DFT results

| compound | space group | theory | remark | result |
|---|---|---|---|---|
| C3H10Cd2N2Se2 | Cmc21, orthorhombic | r2SCAN+rVV10 | - | average volume of nitrogen atoms by Bader partitioning 14.0 Å³; average volume of hydrogen atoms by Bader partitioning 6.2 Å³; average volume of cadmium atoms by Bader partitioning 20.7 Å³; average volume of carbon atoms by Bader partitioning 8.1 Å³; average volume of selenium atoms by Bader partitioning 36.2 Å³ |
| Mg2Sn2As3P | C2, monoclinic | r2SCAN+rVV10 | - | Vzz at the Mg nucleus -0.45 ×10²¹ V/m²; EFG asymmetry (Mg) 0.87; unsigned quadrupole coupling constant (QCC) of Mg 2.18 MHz; highest pure quadrupole resonance frequency of magnesium 0.590 MHz; Vzz at the Sn nucleus -0.55 ×10²¹ V/m²; EFG asymmetry (Sn) 0.85 |
| UBr4F | I4/m, tetragonal | r2SCAN+rVV10 shifted to the HSE06 gap | - | ordinary index no at 589 nm (E ⊥ c) 2.25; refractive index n in the crystallographic c direction at λ = 589 nm 1.72 |
| Rb2MgSnSe4 | I-42m | r2SCAN+rVV10 | - | calculated min. direct gap (incl. SOC) 2.33 eV |
| C12H8CuN2O4 | Cc, monoclinic | r2SCAN+rVV10 | - | average volume of nitrogen atoms by Bader partitioning 12.6 Å³; average volume of hydrogen atoms by Bader partitioning 5.9 Å³; average volume of copper atoms by Bader partitioning 10.6 Å³; average volume of carbon atoms by Bader partitioning 9.7 Å³; average volume of oxygen atoms by Bader partitioning 15.7 Å³ |
| C20H16F2Ge | Cc, monoclinic | r2SCAN+rVV10 | - | first-neighbor distance r(C–H) 1.08 Å; C–C nearest-neighbor distance 1.33 Å; first-neighbor distance r(C–F) 1.34 Å; first-neighbor distance r(Ge–C) 1.93 Å |
| LaRh2GeN | Cmcm, orthorhombic | DFT (r2SCAN) | - | optical reflectivity R at 450 nm 49 %; optical reflectivity R at 550 nm 50 %; optical reflectivity R at 633 nm 50 %; optical reflectivity R at 650 nm 52 % |
| Tb6FeBi2 | P-62m, hexagonal | r2SCAN+rVV10 | - | compression modulus 60 GPa |
| Co2PdPt4Cu | P4mm | DFT (r2SCAN) | - | average volume of cobalt atoms by Bader partitioning 9.9 Å³; average volume of palladium atoms by Bader partitioning 14.1 Å³; average volume of platinum atoms by Bader partitioning 16.6 Å³; average volume of copper atoms by Bader partitioning 10.1 Å³ |
| iron oxyfluoride | P21/c, monoclinic | r2SCAN+U | - | Vzz at the F nucleus -7.75 ×10²¹ V/m²; EFG asymmetry (F) 0.88 |
| Sc2SbS | R3m | DFT (r2SCAN) | - | abs. cross section per particle volume (small sphere in water, 400–700 nm) 17 μm²/μm³; abs. cross section per particle volume (small sphere in water, 700–1350 nm) 4.9 μm²/μm³ |
| La2GaAl2Si | P-6m2, hexagonal | DFT (r2SCAN) | - | La 5d PDOS at EF (states/eV/La atom) 0.76; La 4f PDOS at EF (states/eV/La atom) 0.061; Ga 4s PDOS at EF (states/eV/Ga atom) 0.002; Ga 4p PDOS at EF (states/eV/Ga atom) 0.15; Al 3p PDOS at EF (states/eV/Al atom) 0.17; Si 3p PDOS at EF (states/eV/Si atom) 0.18 |
| RbCuThS3 | Cmcm | r2SCAN+rVV10 | - | hole effective mass along a 0.95 m0; hole mass parallel to the c-axis 3.4 m0; hole effective mass along b 17 m0 |
| B2 HfOs | - | DFT (r2SCAN) | - | elastic constant C11 443 GPa; elastic constant C12 134 GPa; elastic constant C44 117 GPa |
| Ca5Pd2Sn | I4/mcm, tetragonal | DFT (r2SCAN) | - | spin contribution to the total magnetic moment with SOC 0.42 μB per formula unit |
| InTa2F11 | Ibam, orthorhombic | DFT (r2SCAN) | - | unsigned quadrupole coupling constant (QCC) of Ta 3610 MHz; highest pure quadrupole resonance frequency of tantalum 750 MHz |
| Ni15AlGe4 | P4/mmm, tetragonal | DFT (r2SCAN) | - | density of states at the Fermi level 0.53 per eV per atom |
| C7H5Cl2NO | Cc, monoclinic | r2SCAN+rVV10 | - | elastic constant C44 6.5 GPa; elastic constant C55 10.3 GPa; elastic constant C66 6.4 GPa; elastic constant C15 3.1 GPa; elastic constant C25 4.6 GPa; elastic constant C35 3.4 GPa |
| BaCaLa2Co | P4/mmm, tetragonal | DFT (r2SCAN) | metallic, and in good metals electrons carry most of the heat | ratio of bulk to shear moduli (K/G) 1.50; compressional wave velocity 2.89 km/s; transverse acoustic velocity 1.72 km/s; Debye velocity 1.90 km/s; characteristic Debye temperature Θ 170 K; κph,min 0.32 W/mK |
| SrBi2 | Cmcm, orthorhombic | r2SCAN+rVV10 | - | Bi–Bi nearest-neighbor distance 3.13 Å; first-neighbor distance r(Sr–Bi) 3.43 Å |
| Ba3Cr2NbO9 | P-3m1, trigonal | r2SCAN+U | - | plasma energy 0.61 eV; root mean square (RMS) electron velocity on the Fermi surface 1.54 ×10⁵ m/s; product of electrical resistivity ρ and carrier mean free path λ 221 ×10⁻¹⁶ Ω m²; lowest free-carrier plasma energy 0.24 eV; maximum plasma energy ħω_p 0.73 eV; ρ × λ (best axis) 158 ×10⁻¹⁶ Ω m² |
| Zr8CN2 | C2/m, monoclinic | DFT (r2SCAN) | - | real dielectric function ε1(633 nm) 2.8; Im(ε) at 633 nm 18 |
| NiHg4 | Im-3m | DFT (r2SCAN) | - | compression modulus 68 GPa |
| Ni9InGa2 | P4/mmm | DFT (r2SCAN) | - | real dielectric function ε1(633 nm) -13; Im(ε) at 633 nm 24 |